LuBiO<sub>4</sub> (No. 13), (001) facet, 8.1 Å thick film
functional: PBEsol
mean nearest-neighbor separation: 2.060 Å
height difference between the highest and lowest nuclei in the film: 7.492 Å
shortest interatomic contact: 2.015 Å

LaIn3Bi2 (C2/c), (001) surface, 18.4 Å film
functional: r2SCAN
mean nearest-neighbor separation: 3.117 Å
height difference between the highest and lowest nuclei in the film: 16.62 Å
shortest interatomic contact: 2.983 Å

Pt4In, (100) film, about 9 Å thick ({310} on the underlying cubic axes), with Ni for the outermost Pt
functional: PBEsol
mean nearest-neighbor separation: 2.610 Å
thickness t measured between outermost atomic centres: 7.777 Å
nearest-neighbour distance from a substitution site to the rest of the slab: 2.426 Å

Au<sub>3</sub>Ag (No. 194), (0001) facet, 7.2 Å thick film
functional: r2SCAN
mean nearest-neighbor separation: 2.876 Å
height difference between the highest and lowest nuclei in the film: 4.952 Å
shortest interatomic contact: 2.866 Å

CsClF2 (Pnnm), (001) surface, 9.7 Å film
functional: HSE06
mean nearest-neighbor separation: 2.126 Å
height difference between the highest and lowest nuclei in the film: 7.342 Å
shortest interatomic contact: 1.842 Å

TiNb, (110) film, about 14 Å thick, with Ta for the outermost Nb
functional: PBEsol
mean nearest-neighbor separation: 2.722 Å
thickness t measured between outermost atomic centres: 11.38 Å
nearest-neighbour distance from a substitution site to the rest of the slab: 2.697 Å

Ti6C5O (C2/m), (010) surface, 13.6 Å film
functional: r2SCAN
mean nearest-neighbor separation: 2.082 Å
height difference between the highest and lowest nuclei in the film: 12.18 Å
shortest interatomic contact: 2.004 Å

BaMg<sub>2</sub>As<sub>2</sub> (No. 139), (100) facet, 12.9 Å thick film
functional: HSE06
mean nearest-neighbor separation: 2.749 Å
height difference between the highest and lowest nuclei in the film: 11.15 Å
shortest interatomic contact: 2.509 Å

lutetium sesquitelluride (No. 70), (001) facet, 18.9 Å thick film
functional: HSE06
mean nearest-neighbor separation: 2.976 Å
height difference between the highest and lowest nuclei in the film: 17.30 Å
shortest interatomic contact: 2.894 Å

V<sub>4</sub>InC<sub>2</sub>As (No. 187), (11-20) facet, 6.0 Å thick film
functional: r2SCAN
mean nearest-neighbor separation: 2.140 Å
height difference between the highest and lowest nuclei in the film: 5.563 Å
shortest interatomic contact: 1.915 Å

MgZr, film, in (001) orientation,, ~10 Å slab cut parallel to {100} of the cubic parent structure, with Cd occupying the outermost Mg sites
functional: PBEsol
mean nearest-neighbor separation: 3.054 Å
thickness t measured between outermost atomic centres: 6.691 Å
nearest-neighbour distance from a substitution site to the rest of the slab: 3.080 Å

CuIrS<sub>2</sub> (No. 12), (100) facet, 11.7 Å thick film
functional: HSE06
mean nearest-neighbor separation: 2.329 Å
height difference between the highest and lowest nuclei in the film: 10.97 Å
shortest interatomic contact: 2.204 Å

Pd<sub>8</sub>AuSn<sub>6</sub> (No. 148), (0001) facet, 10.9 Å thick film
functional: PBEsol
mean nearest-neighbor separation: 2.641 Å
height difference between the highest and lowest nuclei in the film: 8.666 Å
shortest interatomic contact: 2.605 Å

LaNiGe (No. 129), (100) facet, 4.2 Å thick film
functional: r2SCAN
mean nearest-neighbor separation: 2.433 Å
height difference between the highest and lowest nuclei in the film: 2.330 Å
shortest interatomic contact: 2.371 Å

MgPd<sub>2</sub>As (No. 62), (001) facet, 5.6 Å thick film
functional: r2SCAN
mean nearest-neighbor separation: 2.526 Å
height difference between the highest and lowest nuclei in the film: 4.348 Å
shortest interatomic contact: 2.416 Å

RbVCl<sub>6</sub> (No. 12), (010) facet, 10.3 Å thick film
functional: r2SCAN
mean nearest-neighbor separation: 2.403 Å
height difference between the highest and lowest nuclei in the film: 10.34 Å
shortest interatomic contact: 2.227 Å

Ag4Sn (I4/m), (101) surface, 3.5 Å film
functional: r2SCAN
mean nearest-neighbor separation: 2.766 Å
height difference between the highest and lowest nuclei in the film: 2.623 Å
shortest interatomic contact: 2.737 Å

CsVCl<sub>6</sub> (No. 12), (010) facet, 10.3 Å thick film
functional: HSE06
mean nearest-neighbor separation: 2.413 Å
height difference between the highest and lowest nuclei in the film: 10.57 Å
shortest interatomic contact: 2.209 Å

CsLiCd3O4 (Cm), (010) surface, 7.5 Å film
functional: PBEsol
mean nearest-neighbor separation: 2.122 Å
height difference between the highest and lowest nuclei in the film: 6.190 Å
shortest interatomic contact: 1.865 Å

Li<sub>4</sub>CuNBr<sub>2</sub> (No. 71), (100) facet, 7.3 Å thick film
functional: r2SCAN
mean nearest-neighbor separation: 2.064 Å
height difference between the highest and lowest nuclei in the film: 6.077 Å
shortest interatomic contact: 1.751 Å

ZrCoSi (No. 129), (100) facet, 13.0 Å thick film
functional: r2SCAN
mean nearest-neighbor separation: 2.416 Å
height difference between the highest and lowest nuclei in the film: 11.44 Å
shortest interatomic contact: 2.237 Å

Sr<sub>2</sub>ZnGeN (No. 11), (010) facet, 9.4 Å thick film
functional: r2SCAN
mean nearest-neighbor separation: 2.239 Å
height difference between the highest and lowest nuclei in the film: 7.651 Å
shortest interatomic contact: 1.829 Å

rhenium ditelluride (No. 2), nanosheet, 1 monolayer
functional: HSE06+D3
mean nearest-neighbor separation: 2.633 Å
thickness t measured between outermost atomic centres: 4.108 Å
unit-cell parameter a: 6.962 Å
b-axis length: 7.098 Å

Ca<sub>3</sub>InN<sub>3</sub> (No. 63), (001) facet, 12.5 Å thick film
functional: HSE06
mean nearest-neighbor separation: 2.195 Å
height difference between the highest and lowest nuclei in the film: 10.46 Å
shortest interatomic contact: 2.082 Å

Hf2C (R-3m), (11-20) surface, 8.1 Å film
functional: r2SCAN
mean nearest-neighbor separation: 2.191 Å
height difference between the highest and lowest nuclei in the film: 6.514 Å
shortest interatomic contact: 2.132 Å

NbW<sub>2</sub>Mo<sub>4</sub> (No. 107), (100) facet, 7.9 Å thick film
functional: r2SCAN
mean nearest-neighbor separation: 2.642 Å
height difference between the highest and lowest nuclei in the film: 6.237 Å
shortest interatomic contact: 2.547 Å

Ca<sub>4</sub>Sb<sub>2</sub>N (No. 139), (100) facet, 9.5 Å thick film
functional: r2SCAN
mean nearest-neighbor separation: 2.645 Å
height difference between the highest and lowest nuclei in the film: 7.548 Å
shortest interatomic contact: 2.357 Å

MgScPt (Pnma), (001) surface, 4.1 Å film
functional: r2SCAN
mean nearest-neighbor separation: 2.615 Å
height difference between the highest and lowest nuclei in the film: 2.784 Å
shortest interatomic contact: 2.604 Å

HgSnBi2, (11-20) film, about 9 Å thick ({110} on the underlying cubic axes), with Zn for the outermost Hg
functional: PBEsol
mean nearest-neighbor separation: 2.907 Å
thickness t measured between outermost atomic centres: 6.863 Å
nearest-neighbour distance from a substitution site to the rest of the slab: 2.783 Å

V<sub>4</sub>WRu (No. 123), (101) facet, 11.3 Å thick film
functional: r2SCAN
mean nearest-neighbor separation: 2.511 Å
height difference between the highest and lowest nuclei in the film: 10.11 Å
shortest interatomic contact: 2.429 Å

Sc<sub>2</sub>Ag<sub>3</sub> (No. 139), (110) facet, 9.8 Å thick film
functional: r2SCAN
mean nearest-neighbor separation: 2.857 Å
height difference between the highest and lowest nuclei in the film: 7.415 Å
shortest interatomic contact: 2.823 Å

GdIr<sub>2</sub>Si<sub>2</sub> (No. 139), (100) facet, 6.1 Å thick film
functional: PBEsol
remark: not the ground state
mean nearest-neighbor separation: 2.488 Å
height difference between the highest and lowest nuclei in the film: 4.298 Å
shortest interatomic contact: 2.335 Å